{"formula": "CuZn9O10 (copper zinc oxide)", "sg": "P1, no. 1", "xc": "r²SCAN", "E_form [eV per atom]": -1.5}
{"formula": "MgScSbO5", "sg": "P2/c, no. 13", "case": "treated as non-magnetic", "xc": "r²SCAN+rVV10", "ρ [g cm⁻³]": 4.90, "E_coh per atom [eV per atom]": 5.58}
{"formula": "PtTi4N3 (platinum titanium nitride)", "sg": "R-3m, no. 166", "xc": "r²SCAN", "B0 [GPa]": 253}
{"formula": "ZnWSiN4", "sg": "R3", "xc": "r²SCAN", "net magnetization [Bohr magnetons per atom]": 0.0}
{"formula": "RbSiNH4F14", "sg": "I-4", "xc": "HSE", "computed energy gap [eV]": 6.5}
{"formula": "Zr3Nb4N8 (zirconium niobium nitride)", "sg": "R3m, no. 160", "xc": "r²SCAN", "ρ [g cm⁻³]": 7.11, "E_coh per atom [eV per atom]": 6.92, "D(EF) [per eV per atom]": 0.006}
{"formula": "Na8CeZr3O12 (sodium cerium zirconium oxide)", "sg": "C2, no. 5", "case": "gap: HSE06, wavelength: 589, thickness: 500", "xc": "an independent-particle absorption spectrum (r²SCAN, shifted to HSE06's gap)", "computed optical absorption edge minus bandgap [eV]": 0.33, "real refractive index (589 nm)": 1.83, "589 nm birefringence": 0.090}
{"formula": "Mn-Ni-Pt compound Mn4NiPt3", "sg": "I4/mmm, no. 139", "xc": "r²SCAN", "modulus of rigidity (G) [GPa]": 95, "Young's modulus of elasticity [GPa]": 242}
{"formula": "Li2FeV(P2O7)2", "sg": "P1, no. 1", "xc": "r²SCAN+U", "ρ [g cm⁻³]": 3.00, "energy relative to the most stable decomposition products [meV/atom]": 0}
{"formula": "Ti6VFe5N2 (titanium vanadium iron nitride)", "sg": "R-3m, no. 166", "case": "double counting: fixed, bands: pbesol, kelvin: 600", "xc": "PBEsol+DMFT at 600 K with a fixed double counting, paramagnetic", "computed paramagnetic-phase band gap from dynamical mean-field theory [eV]": 0.0, "DMFT quasiparticle mass enhancement m*/mb": 1.70, "γ_DMFT per f.u. [mJ/(mol K²)]": 82.9, "largest persistent on-site moment along one axis in the paramagnetic DMFT solution [μB]": 0.83, "largest instantaneous local magnetic moment along one axis from DMFT [μB]": 1.98}
{"formula": "CuTe (copper telluride)", "sg": "P-3m1, no. 164", "case": "treated as non-magnetic", "xc": "r²SCAN+rVV10", "ρ [g cm⁻³]": 6.62, "E_coh per atom [eV per atom]": 3.39, "D(EF) [per eV per atom]": 0.393, "observed": "CuTe (Pmmn): cohesive energy 578 kJ/mol (heats of formation); CuTe (orthorhombic, Pmmn): density 7.09 g/cm³ (298 K)"}
{"formula": "Hg2MnF6 (mercury manganese fluoride)", "sg": "P-1, no. 2", "xc": "r²SCAN+U+rVV10", "computed minimum direct band gap [eV]": 1.84}
{"formula": "Si3O6Br", "sg": "C2/m, no. 12", "case": "start: HSE06", "xc": "derived from G0W0 from HSE06", "Eg(G0W0) − Eg(HSE06) [eV]": 2.83}
{"formula": "MgReF6 (magnesium rhenium fluoride)", "sg": "R-3, no. 148", "xc": "r²SCAN", "ρ [g cm⁻³]": 5.13, "energy relative to the most stable decomposition products [meV/atom]": -44, "E_coh per atom [eV per atom]": 4.72}
{"formula": "Lu-Mn-Al compound LuMnAl2", "sg": "Cmcm, no. 63", "xc": "r²SCAN", "E_form [eV per atom]": -0.4}
{"formula": "NaPr2Cl6 (sodium praseodymium chloride)", "sg": "P42/m, no. 84", "xc": "r²SCAN+U", "remark": "4f moments left out", "net magnetization [Bohr magnetons per atom]": 0.0}
{"formula": "KFeCrV2O8(OH)", "sg": "P21/m, no. 11", "xc": "r²SCAN", "average volume per atom [Å^3/atom]": 13}
{"formula": "Al7O2F17", "sg": "Cc, no. 9", "xc": "r²SCAN", "modulus of rigidity (G) [GPa]": 71, "Young's modulus of elasticity [GPa]": 139}
{"formula": "Y2Ti2Si3 (yttrium titanium silicide)", "sg": "P21/m, no. 11", "xc": "r²SCAN", "largest local moment [μB]": 0.80, "net magnetization [T]": 0.00, "magnitude of the spin polarisation P at the Fermi energy [%]": 0.00, "min(E_non-FM) − EFM [meV per magnetic atom]": -9}
{"formula": "Ti2Co2NiCuInGa", "sg": "Pmm2, no. 25", "xc": "r²SCAN", "computed energy gap [eV]": 0.0}
{"formula": "YCuNiS4 (yttrium copper nickel sulfide)", "sg": "P-1, no. 2", "xc": "r²SCAN+rVV10", "ρ [g cm⁻³]": 4.19, "energy relative to the most stable decomposition products [meV/atom]": 69, "E_coh per atom [eV per atom]": 4.73}
{"formula": "AsTeO4Br", "sg": "P21/m", "xc": "r²SCAN+rVV10", "ρ [g cm⁻³]": 4.69, "energy relative to the most stable decomposition products [meV/atom]": 36, "E_coh per atom [eV per atom]": 3.67}
{"formula": "Y4Zr3O12 (yttrium zirconium oxide)", "sg": "P-1, no. 2", "xc": "HSE", "computed energy gap [eV]": 5.8}
{"formula": "Y2AgCuO4 (yttrium silver copper oxide)", "sg": "Amm2, no. 38", "xc": "r²SCAN", "E_form [eV per atom]": -2.5}
{"formula": "RbKAuBi", "sg": "Pnma", "xc": "r²SCAN+rVV10", "computed energy gap [eV]": 1.3}
{"formula": "CoIn2Te4", "sg": "P3m1", "xc": "HSE", "computed energy gap [eV]": 0.8}
{"formula": "BiIn3Te6 (bismuth indium telluride)", "sg": "P3m1, no. 156", "xc": "r²SCAN+rVV10", "average volume per atom [Å^3/atom]": 34}
{"formula": "Ru2VO5 (ruthenium vanadium oxide)", "sg": "C2/c, no. 15", "xc": "r²SCAN+U", "E_form [eV per atom]": -1.6}
{"formula": "Sc3BSe6", "sg": "C2/m", "xc": "r²SCAN+rVV10", "E_form [eV per atom]": -1.4}
{"formula": "Al2ZrO5 (aluminum zirconium oxide)", "sg": "Pbam, no. 55", "xc": "r²SCAN", "ρ [g cm⁻³]": 3.67, "energy relative to the most stable decomposition products [meV/atom]": 141, "E_coh per atom [eV per atom]": 6.71}
{"formula": "CoGeS4", "sg": "P1, no. 1", "xc": "r²SCAN+rVV10", "ρ [g cm⁻³]": 3.88, "energy relative to the most stable decomposition products [meV/atom]": 38, "E_coh per atom [eV per atom]": 3.97, "D(EF) [per eV per atom]": 0.16}
{"formula": "Au3SbSe4", "sg": "C2/c", "xc": "r²SCAN+rVV10", "computed energy gap [eV]": 0.4}